Calculated properties

a ZrZn contact to 4H-SiC(0001) was studied in r²SCAN with HSE06 band edges (remark: this method failed its lab check), where its Schottky barrier to the conduction band equals 1.27 eV and its Schottky barrier to the valence band equals 1.86 eV. crystalline TaWN2 in contact with Al2O3, with 7 O/nm² at the interface was studied in r²SCAN (remark: a learned potential made the glass; this method failed its lab check), where its effective work function equals 5.123 eV. α-FeSi2 on Si(110), with segregated As was studied in r²SCAN, where its interface energy E_int equals 1.24 J/m². SiH on HfNBr was studied in r²SCAN+rVV10, where its adhesion energy equals 8.83 meV/Å^2, its interlayer spacing equals 2.688 angstrom and its interface dipole barrier equals 0.041 eV. Within r²SCAN+rVV10 with HSE06 band edges, a Pnma PtSi(100) contact to Imma BaPbO3(110) (remark: this method failed a lab check: a barrier's change between two metals on one substrate) is found to have a Schottky barrier to the conduction band of -0.43 eV and a Schottky barrier to the valence band of 0.95 eV. Ta3Pd in contact with ZrO2 was studied in r²SCAN (remark: a learned potential made the glass), where its vacuum work function of the electrode cleaved from the insulator equals 4.005 eV and its work of adhesion W_ad for rigid separation equals 3.126 J/m². the Ru(0001)–rutile-type TiO2(100) interface was studied in r²SCAN+rVV10 (remark: this method failed a lab check: a work of adhesion's change between two substrates), where its work of interfacial separation per unit area equals 1.38 J/m², its adhesion work (no more than twice the surface energy of the metal) equals 1.38 J/m² and its equilibrium contact angle equals 125 °. the Au(111)–BAs(110) interface was studied in r²SCAN+rVV10 (remark: this method failed its lab check), where its work of interfacial separation per unit area equals 1.45 J/m², its adhesion work (no more than twice the surface energy of the metal) equals 1.45 J/m² and its equilibrium contact angle equals 80 °.